Calculated properties

Task: estimate the LAK on r2SCAN geometries result for an O atom (bonded to 2 In, 1 Ga and 1 Zn at 1.91 to 2.16 Å) in low-density amorphous InGaZnO4 (5.24 g/cm³) (defect-free, quenched sample 6) (remark: such values missed their lab check; a learned potential made the glass).
Answer: quadrupole coupling C_Q of ¹⁷O -1.99 MHz